| formula | symmetry | system | method | remark | formation energy per atom [eV per atom] | experiment |
|---|---|---|---|---|---|---|
| rhombohedral ordered Ge0.1Si0.9 | R3m | - | vdW-DF-C09 | doubtful: it includes the strain energy of another functional's geometry | 0.0 | - |
| orthorhombic Ba2SrZr2SnO9 | Cmmm | - | DFT (PBEsol) | - | -3.2 | - |
| hexagonal BAs | P63/mmc | free-standing 2D crystal, 1 layer thick | rev-vdW-DF2 | - | 0.5 | - |
| Cd4Zn4SeTe7 | Pm | - | DFT-LDA | doubtful: it includes the strain energy of another functional's geometry | -0.3 | - |
| rhombohedral Be3ZnSTe3 | R3m | - | RPBE | - | -0.3 | - |
| B20 NiSi | P213 | - | DFT (PBEsol) | - | -0.5 | NiSi (Pnma): formation enthalpy = -0.435 eV/atom (298 K) |
| trigonal CdHgBe2S4 | P3m1 | - | PBE+D3(BJ) | doubtful: it includes the strain energy of another functional's geometry | -0.6 | - |
| tetragonal SrAgNiAs2 | I-4m2 | - | PET-OMat-S (machine-learned potential) | - | -0.5 | - |
| inverse perovskite Ba3PbO | Pm-3m | - | r2SCAN meta-GGA | - | -1.6 | - |
| monoclinic BiSbS3 | Cm | - | LAK | doubtful: it includes the strain energy of another functional's geometry | -0.3 | - |
| Zn3P2S8 | P-4n2 | - | DFT (PBEsol) | - | -0.5 | - |
| trigonal CaAs2O6 | P-31m | - | r2SCAN meta-GGA | - | -2.0 | - |